Calculated properties

HSE06 on r2SCAN+rVV10 geometries predicts that polar orthorhombic (Pca21) Hf0.5Zr0.5O2 with Sr on 3.12% of the cation sites and compensating vacancies on 1.56% of the O sites ((111) film at -2% biaxial strain, one quasi-random Zr16Hf15SrO63 cell, uniform polarization reversal with oxygen crossing the cation planes, through Pbcm) has a calculated band gap (at the transition state) of 5.01 eV.
r2SCAN molecular dynamics predicts that the recoil ejection of MoH from the surface of clean Mo(110) + 10.7 H/nm² (outward-normal kick to the whole MoH group incl. shared ligands, 10 Mo-Mo, 2 Mo-H and 2 H-Mo bonds to the surface, Mo 1.06 Å below the highest atom, 0.84 nm² cell, 0 K, single trajectory at 8.915 eV recoil, departing fragment = kicked atoms plus ligands still attached, minus any that broke away) has a force pulling the departing fragment back (at 13.89 fs) of 3.42 eV/Å, a force pulling the departing fragment back (at 27.09 fs) of 2.85 eV/Å, a force pulling the departing fragment back (at 40.98 fs) of 1.90 eV/Å, a force pulling the departing fragment back (at 57.6 fs) of 2.43 eV/Å, a force pulling the departing fragment back (at 77.4 fs) of 2.38 eV/Å and a force pulling the departing fragment back (at 101.6 fs) of 0.85 eV/Å.
RPBE ΔSCF on r2SCAN+rVV10 geometries gives a surface W atom (bonded to 10 W, and to O of the adsorbate; level with the adsorbate-free surface's top heavy atom; one of 2 alike) beside the adsorbed product of the step H2O → OH* + H* (H2O dissociates at a bond to H) on uncovered (110) face of tungsten (adsorbate coverage of 0.88 per nm²) (remark: its lab check passed, but had no case like this; the product may have lower forms) a core-level W 4f7/2 binding energy (from the Fermi level, calibrated to one measured line) of 31.28 eV and a core-level W 4f7/2 binding-energy shift (relative to the substrate's own line) of -0.11 eV.
optB86b-vdW on r2SCAN geometries predicts that vacancy-mediated Ag diffusion in cubic RuTi (Pm-3m) (occupying the Ru lattice site, associated with a missing Ru atom) (remark: not checked against measurements) has a solute-vacancy binding energy (positive if they attract) of 0.06 eV.
ωB97M-V/SMD//B3LYP-D4 with 12 explicit outer waters and a learned potential's vibrations gives the aqueous conversion of [HfF(OH)4(H2O)]⁻ (octahedral, singlet) to [HfF(OH)4(H2O)2]⁻ (capped trigonal prismatic, singlet) (balancing H2O in the liquid state) (remark: not checked against measurements; unsure by about 10 kJ/mol) a standard Gibbs energy change at 25 °C of 13.0 kJ/mol.
r2SCAN on HSE06 geometries gives a Cl-on-O substitution next to a Nb-on-Zr substitution in monoclinic ZrO2 (P21/c) (charge -1, spin 1/2, on the O site with 3 Zr at a mean 2.09 Å, about C1 symmetry, nucleus: O with 3 Zr at 2.05 to 2.16 Å, 3.42 Å from the atom with the most spin) a quadrupole coupling eQVzz/h of ¹⁷O of -0.48 MHz and a net spin on the atom (in its Voronoi cell) of 0.019 electrons.
ωB97M-V/SMD//B3LYP-D4 gives NH3-promoted Si–N hydrolysis of the silicon nitride model cluster Si(NH2)F2-N(SiH3)2 in water (with 3 extra explicit water molecules and 1 M etchant, via an associative route) (remark: this method missed its lab check) an electronic energy of the sixth intermediate relative to the separated reactants (adduct) of -99.8 kJ/mol, an electronic energy of the seventh transition state relative to the separated reactants (Si-N breaks) of -94.2 kJ/mol and an electronic energy of the product complex relative to the separated reactants of -125.6 kJ/mol.
B2GP-PLYP-D3(BJ)//ωB97X-D3(BJ) predicts that gas-phase dissociative attachment (e + Cr(C2H4)(CO)5 → C2H4 + Cr(CO)5⁻) (remark: not checked against measurements; spin-contaminated) has a thermochemical threshold energy at 0 K of -0.43 eV.
In experiments on InP (zincblende, F-43m), the defect level above the valence band is 210 meV, or 0.21 eV (for Ge, acceptor) and the defect level above the valence band is 210 meV (for Ge, deep acceptor). HSE gives a Ge-on-P substitution in ZB InP (spin magnetic moments of 1 and 0 μB in charge states 0 and -1, respectively) a transition level above valence band (0/-1) of 0.27 eV and a transition level below conduction band (0/-1) of 1.08 eV.
r2SCAN+rVV10 gives α-MoO3(010) following HBr adsorption on the bare surface to θ = 3.1 nm⁻² (periodic surface cell, 1.29 nm² in area) (remark: a rebuilt layer, which a real surface needn't reach; the slab may be too thin) a mean Bader charge before the modification (surface O bonded to 1 H of the added atoms) of -1.13 e, a mean Bader charge after the modification (surface O bonded to 1 H of the added atoms) of -1.22 e, a mean length of the intact back bonds to Mo before the modification (surface O bonded to 1 H of the added atoms) of 1.939 Å and a mean length of the intact back bonds to Mo after the modification (surface O bonded to 1 H of the added atoms) of 1.981 Å.
r2SCAN+rVV10//rev-vdW-DF2 predicts that the reaction Ta(N(CH3)2)4(NH)* + H* → Ta(N(CH3)2)3(NH)* + HN(CH3)2* on N-terminated ε-TaN(10-11) (remark: this method puts whole depositions too far uphill) has a reaction energy (each species adsorbed separately) of -1.19 eV.
r²SCAN predicts that a Mn-on-Ti substitution in rutile TiO2 (spin magnetic moments of 3 and 4 μB in charge states 0 and -1, respectively) (remark: depends on the cell's size; such energies were too low in their lab check) has a vertical emission energy if radiative (electron capture at charge 0) of 0.11 eV and a vertical photoionization energy (electron release from charge -1) of 1.64 eV.
HISS gives a Ge-on-Si substitution next to a H interstitial in β-Si3N4 (spin magnetic moments of 1 and 0 μB in charge states 0 and -1, respectively) (remark: it has rearranged away from the named sites; one charge is never the lowest (negative U); such barriers missed their lab check, and real ones can be far lower) a classical capture barrier from the configuration-coordinate curves (electron capture at charge 0) of 1.10 eV, a Marcus capture barrier (electron capture at charge 0) of 1.27 eV, a classical capture barrier from the configuration-coordinate curves (hole capture at charge -1) of 1.01 eV and a Marcus capture barrier (hole capture at charge -1) of 0.62 eV.
RPBE on r2SCAN geometries gives Ir migration by the vacancy mechanism in Nb2N (P-31m) (on Nb's site, paired with a vacancy of Nb, rich limits set by the pure elements or spontaneous vacancies, ignoring other compounds) (remark: the same calculation in r2SCAN missed its lab check; diffusion in real samples may be far faster) an activation energy of diffusion with equilibrium vacancies (Nb-rich) of 4.92 eV and an activation energy of diffusion with equilibrium vacancies (N-rich) of 3.71 eV.
ωB97X-D3(BJ) gives the transition state of the gas-phase protolysis Ta(CH3)3Cl2 + N2H4 → Ta(NH2NH)(CH3)3Cl + HCl (singlet path, step 2 of 2) a H-Cl distance (bond that the reaction forms) of 1.47 Å and a H-Cl Mayer bond order (bond that the reaction forms) of 0.67.
r²SCAN gives Sn-segregated Mo(110)/Ru(0001) coincidence interface (Γ = 1/1.05 atoms/nm², 15:16 interface supercell, twisted by 24.7°, Ru lattice strained 3% and 0.9%) (remark: not checked against measurements; an idealized interface, with no sites tried inside the Ru) a segregation energy from a substitutional site in bulk Mo (negative if bound) (most stable site) of -0.47 eV.
r2SCAN+rVV10 gives the reaction NH3(g) → NH2* + H* (dissociative adsorption; NH2 goes to the In atom and H to the N atom) at two top atoms that face each other across a trough (bare In and bare N) on InN(10-10) clean surface (slab model with a 1.61 nm² lateral cell) (remark: not checked against measurements) an adsorption energy before reaction (negative if bound) of -1.47 eV and a reaction energy (from the separated reactants to the product) of -1.67 eV.
r²SCAN gives an In atom (bonded to 6 O at 2.12 to 2.26 Å) in amorphous In-Zn oxide (In:Zn = 1:1) (defect-free, quenched sample 6) (remark: such values missed their lab check, which had only other elements; a learned potential made the glass) a quadrupole coupling C_Q of ¹¹⁵In of -63 MHz and a field-gradient asymmetry η of 0.65.
rev-vdW-DF2 predicts that one adsorbed Au atom on the bare (110) surface of RuAl has a distance to the nearest Al atom (at the easiest hop's saddle) of 2.48 Å, a height above the clean surface's outermost atom (at the easiest hop's saddle) of 2.10 Å, a Bader charge (at the easiest hop's saddle) of -0.59 e and a magnitude of its Hirshfeld spin moment (at the easiest hop's saddle) of 0.00 μB.
ωB97X-D3(BJ) gives the transition state of the gas-phase protolysis Ir(cod)Cp + HCOOH → Ir(HCOO)(cod) + CpH (singlet path; cod: 1,5-cyclooctadiene) a magnitude of the imaginary frequency of 1578 cm-1 and a total Hirshfeld charge on the first reactant's atoms of 0.06 e.
transition-state theory on RPBE//r2SCAN+rVV10 gives the reaction H2O(g) → OH* + H* (dissociative adsorption; OH goes to the Ga atom and H to the P atom) at the two atoms of one dimer (bare Ga and bare P) on clean GaP(001)-2×4 with heterodimers (simulation box cross-sectional area: 2.36 nm2) (remark: r2SCAN+rVV10 missed its lab check on barriers) a log10 of the rate of crossing the barrier in s⁻¹ (from the gas at 1 Torr, per free site, 400 °C) of -1.1, a log10 of the rate of crossing the barrier in s⁻¹ (from the gas at 1 Torr, per free site, 550 °C) of -0.4 and a log10 of the rate of crossing the barrier in s⁻¹ (from the gas at 1 Torr, per free site, 700 °C) of 0.2.
PBE0-D3(BJ) on r2SCAN+rVV10 geometries predicts that the reaction W-O + H2 → W-H + H-O of one molecule with one W-O bond in vitreous WO3 (at a typical W–O–W linkage of 170°, breaking bond 2.02 Å, target W bonded to 5 O, leaving O to 2 W) (remark: a learned potential made the glass; its cells are open ones, with large voids) has a calculated gap of the cell at Γ (before the molecule comes) of 4.34 eV and a calculated gap of the cell at Γ (with the molecule beside it, before it reacts) of 4.34 eV.
ωB97M-V//ωB97X-D3(BJ) gives the gas-phase reaction Pt(CH3)2(cod) + N2H4 → Pt(CH3)2(NH2)2(cod) (cod: 1,5-cyclooctadiene) (remark: this method missed its lab check on activation energies; spin-contaminated) an activation enthalpy at 298 K (from separated reactants, singlet path) of 270.5 kJ/mol.
TASK on r2SCAN geometries gives Hg-doped InP (F-43m, 6.1×10²⁰ cm⁻³, 3.12% of In sites substituted) (periodic impurity array (q = 0), undoped r2SCAN+rVV10 latt. params., w/o SOC) (remark: the same calculation in HSE06 missed its lab check) a rise of the absorption edge of 0.219 eV, an optical effective mass of the holes of 0.503 m_e and a unscreened plasma energy of 1.30 eV.